Calculations on the gas-phase ion-pair formation e⁻ + Nb(NMe2)2 → Nb(NMe2)⁻ + NMe2⁺ (rearranged) + e⁻ with PBE0-D3(BJ)//ωB97X-D3(BJ) (remark: not checked against measurements) yield a thermochemical threshold at 0 K of 8.95 eV.

With BEEF-vdW on rev-vdW-DF2 geometries, we obtain for an ordered monolayer of the alcohol C10H5F17O (R-OH → RO* + H*, R = 1H,1H,2H,2H-perfluorodecyl, H* on a surface anion) on clean TiO2 anatase (101) (2-molecule cell, 3.45 molecules/nm²) (remark: not checked against measurements; protons moved, so the layer isn't quite the equation's product) a SAM formation energy per molecule vs the unfunctionalized surface and gas-phase precursor (negative if exothermic) of -1.64 eV.

Calculations on the reaction Ru(C6H6)(chd)(g) + 3/2 HCHO(g) → Ru(s) + C6H6(g) + 3 C2H2(g) + 3/2 CO(g) + 5/2 H2(g) (chd: 1,3-cyclohexadiene) with ωB97M(2) with measured sublimation enthalpies (remark: the same calculation in ωB97M-V missed its lab check) yield a ΔH(298 K) of reaction of 5.95 eV.

With PBEsol ΔSCF on HSE06 geometries, we obtain for an added F atom (bonded to 2 Hf at 2.06 to 2.08 Å with an angle of 149°; 0.8 Å into the monoclinic HfO2 from the interface) at an O vacancy with added 2 F (charge -2; 0.2 Å into the amorphous SiO2 from the interface) in a stack of m-HfO2(001)/a-SiO2 heterostructure (remark: atoms' shifts narrowly missed their lab check; one small model of the interface; atoms move off their sites) a core-level F 1s binding energy (from the valence band maximum of monoclinic HfO2, calibrated to one measured line) of 682.71 eV.